DFT results

At the r2SCAN+D4 level, F$_{3}$NbSe (R3m) shows a net magnetic moment μ of 0.0 μB/atom.

At the r²SCAN level, Pt3Tl4 (R-3m) shows a net magnetic moment μ of 0.0 μB/atom.

According to PBEsol, sodium tin chloride (Na$_{2}$SnCl$_{6}$) (R3) has a net magnetic moment μ of 0.0 μB/atom.

According to PBE, BCLu (Cmcm) has a net magnetic moment μ of 0.0 μB/atom.